Relaxed structures from a DFT study of Ta(NMe2)5 adsorbed on bare θ-TaN(0001), ending in Ta

They can include metastable forms and reference structures, such as a clean host or a free molecule. Learned potentials proposed many of the starting structures, and made any amorphous part.

A slab (C10H30N41Ta49), relaxed in rev-vdW-DF2 with the first 36 atoms held:
130
Lattice="10.1844 0 0 -5.0922 8.8199 0 0 0 33.1122" pbc="T T F"
Ta 0 0 5.017
Ta 5.092 0 5.017
Ta 2.546 1.47 5.017
Ta 7.638 1.47 5.017
Ta 0 2.94 5.017
Ta 5.092 2.94 5.017
Ta -2.546 4.41 5.017
Ta 2.546 4.41 5.017
Ta 0 5.88 5.017
Ta 5.092 5.88 5.017
Ta -2.546 7.35 5.017
Ta 2.546 7.35 5.017
N 3.394 0 6.462
N 8.487 0 6.462
N 0.849 1.47 6.462
N 5.941 1.47 6.462
N -1.698 2.94 6.462
N 3.395 2.94 6.462
N 0.849 4.41 6.462
N 5.941 4.41 6.462
N -1.698 5.88 6.462
N 3.394 5.88 6.462
N -4.243 7.35 6.462
N 0.849 7.35 6.462
Ta 0 0 7.907
Ta 5.092 0 7.907
Ta 2.546 1.47 7.907
Ta 7.638 1.47 7.907
Ta 0 2.94 7.907
Ta 5.092 2.94 7.907
Ta -2.546 4.41 7.907
Ta 2.546 4.41 7.907
Ta 0 5.88 7.907
Ta 5.092 5.88 7.907
Ta -2.546 7.35 7.907
Ta 2.546 7.35 7.907
N 8.485 -0.001 9.349
N 3.393 5.876 9.347
N 0.849 1.474 9.351
N 5.939 1.471 9.353
N -1.698 2.946 9.359
N 3.395 2.941 9.354
N 0.846 4.413 9.362
N 5.948 4.407 9.359
N -1.695 5.877 9.367
N -4.238 7.348 9.35
N 0.842 7.343 9.356
N -1.7 8.818 9.354
Ta 0.002 0.002 10.787
Ta 2.545 1.471 10.798
Ta 7.637 1.474 10.796
Ta -0.001 2.944 10.808
Ta 5.095 2.941 10.804
Ta -2.538 4.414 10.832
Ta 2.545 4.409 10.801
Ta -0.002 5.876 10.835
Ta 5.098 5.877 10.788
Ta -2.546 7.346 10.811
Ta 2.539 7.344 10.789
Ta -0.006 8.818 10.798
N 3.389 0.004 12.216
N 0.84 1.477 12.221
N 5.932 1.465 12.22
N 3.394 2.944 12.234
N 5.953 4.414 12.244
N 3.394 5.878 12.201
N 0.839 7.355 12.221
N 5.932 7.357 12.205
N 3.399 8.804 12.188
N -1.696 2.942 12.251
N 0.867 4.392 12.259
N -1.701 5.878 12.303
Ta 10.169 0.006 13.644
Ta 7.665 1.411 13.637
Ta 5.069 5.923 13.633
Ta 2.575 7.356 13.65
Ta 2.574 1.462 13.68
Ta -0.009 2.898 13.7
Ta 5.079 2.913 13.684
Ta 2.559 4.399 13.701
Ta -2.584 7.433 13.735
Ta 0.014 8.772 13.662
Ta -2.565 4.462 13.837
Ta -0.024 5.872 13.8
H 6.814 2.775 14.575
N 0.956 4.352 15.334
C 5.848 4.597 15.375
H 2.946 5.228 15.604
H -0.71 2.917 15.652
H 5.228 3.696 15.728
H 5.201 5.478 15.708
H 2.136 1.242 15.815
N 7.153 4.561 16.046
H 1.677 7.355 15.987
H 3.857 0.645 16.096
N -2.762 7.96 16.102
C 0.17 3.418 16.172
C 2.132 4.672 16.182
Ta -1.504 6.325 16.337
H -4.794 8.588 16.308
C 2.806 0.504 16.363
H 7.08 2.445 16.417
H 0.802 2.643 16.63
H 2.547 3.775 16.666
H 5.667 6.878 16.683
H 6.569 0.114 16.769
C -4.077 7.872 16.769
H 1.845 5.417 16.939
C 1.351 7.843 16.92
C 7.177 3.397 16.968
H -0.337 3.988 16.969
N -0.026 7.482 17.217
H 2.663 0.787 17.427
H 8.1 3.38 17.553
H 6.333 3.455 17.676
H 2.031 7.545 17.751
H -3.971 8.132 17.843
N -1.624 5.572 18.284
H 4.909 0.41 18.403
H 6.445 5.619 18.394
C -0.326 8.135 18.498
H 0.447 5.434 18.689
H -1.357 7.947 18.824
C -2.861 5.466 19.036
C -0.522 5.207 19.155
H 0.36 7.798 19.299
H -0.539 4.119 19.393
H 7.211 4.485 19.543
H -2.892 6.237 19.837
H -0.569 5.736 20.128

A slab (C10H30N41Ta49), relaxed in vdW-DF2 with the first 36 atoms held:
130
Lattice="10.427 0 0 -5.2135 9.03 0 0 0 33.9009" pbc="T T F"
Ta 0 0 5.136
Ta 5.214 0 5.136
Ta 2.606 1.505 5.136
Ta 7.82 1.505 5.136
Ta 0 3.01 5.136
Ta 5.214 3.01 5.136
Ta -2.606 4.515 5.136
Ta 2.606 4.515 5.136
Ta 0 6.02 5.136
Ta 5.213 6.02 5.136
Ta -2.606 7.525 5.136
Ta 2.606 7.525 5.136
N 3.475 0 6.616
N 8.689 0 6.616
N 0.869 1.505 6.616
N 6.083 1.505 6.616
N -1.738 3.01 6.616
N 3.475 3.01 6.616
N 0.869 4.515 6.616
N 6.083 4.515 6.616
N -1.738 6.02 6.616
N 3.475 6.02 6.616
N -4.345 7.525 6.616
N 0.869 7.525 6.616
Ta 0 0 8.095
Ta 5.214 0 8.095
Ta 2.606 1.505 8.095
Ta 7.82 1.505 8.095
Ta 0 3.01 8.095
Ta 5.214 3.01 8.095
Ta -2.606 4.515 8.095
Ta 2.606 4.515 8.095
Ta 0 6.02 8.095
Ta 5.213 6.02 8.095
Ta -2.606 7.525 8.095
Ta 2.606 7.525 8.095
N 0.869 1.506 9.569
N 6.08 1.507 9.571
N -1.741 3.016 9.578
N 3.474 3.013 9.577
N 0.869 4.519 9.585
N 6.088 4.514 9.579
N -1.737 6.018 9.59
N 3.474 6.014 9.574
N -4.339 7.522 9.573
N 0.864 7.519 9.576
N -1.741 9.025 9.575
N 3.475 9.029 9.568
Ta 7.816 1.513 11.045
Ta 2.602 7.518 11.046
Ta -5.211 9.027 11.041
Ta 2.605 1.503 11.051
Ta 0 3.018 11.062
Ta 5.216 3.014 11.056
Ta -2.602 4.521 11.088
Ta 2.605 4.516 11.082
Ta 0.002 6.017 11.096
Ta 5.218 6.016 11.056
Ta -2.606 7.519 11.079
Ta -0.007 9.025 11.052
N 0.858 1.506 12.477
N 6.068 1.508 12.492
N -1.731 3.012 12.511
N 3.476 2.996 12.507
N 0.886 4.503 12.529
N 6.088 4.524 12.528
N 3.476 6.014 12.506
N 0.87 7.539 12.493
N 6.078 7.526 12.5
N -1.751 9.025 12.501
N 3.477 9.017 12.461
N -1.732 6.02 12.595
Ta 7.869 1.403 13.958
Ta 2.586 1.511 13.981
Ta -0.029 2.963 13.995
Ta 5.134 2.961 13.982
Ta 5.213 6.056 13.978
Ta 2.64 7.535 13.972
Ta 0.016 9.014 13.98
Ta 5.194 9.024 13.971
Ta -0.022 6.023 14.114
Ta -2.631 7.624 14.128
Ta 2.58 4.534 14.213
Ta -2.573 4.582 14.178
H 6.969 2.88 14.673
C 6.025 4.616 15.807
H 5.444 3.728 16.162
H 5.449 5.474 16.193
N 2.391 4.58 16.297
N 7.406 4.547 16.361
H 1.483 7.819 16.447
H 1.168 2.834 16.457
H 2.266 1.03 16.565
H 7.262 2.411 16.606
N -2.798 7.947 16.573
H 3.934 0.44 16.677
Ta -1.474 6.283 16.826
H 3.479 6.345 16.779
H -4.815 8.597 16.889
C 2.918 0.263 17.002
C 1.637 3.584 17.094
H 5.844 6.866 17.116
H 6.093 0.261 17.212
C 7.59 3.29 17.166
C 3.017 5.496 17.277
C -4.125 7.832 17.268
H -1.787 3.159 17.413
C 1.11 8.226 17.381
H 0.855 4.073 17.678
H 2.31 3.069 17.798
N -0.077 7.481 17.836
H 3.783 4.959 17.861
H 2.27 5.868 17.986
H 2.858 0.373 18.093
H 7 3.328 18.084
H 1.912 8.191 18.134
H -3.995 7.989 18.348
N -1.659 5.411 18.738
H 6.637 5.46 18.783
H 4.896 0.027 19.246
C -0.316 7.958 19.228
H 0.39 5.245 19.273
C -2.944 5.301 19.45
C -0.592 4.966 19.648
H -1.266 7.612 19.622
H -0.614 3.87 19.776
H 7.358 4.321 19.935
H 0.488 7.632 19.901
H -3.003 6.057 20.252
H -0.709 5.405 20.65
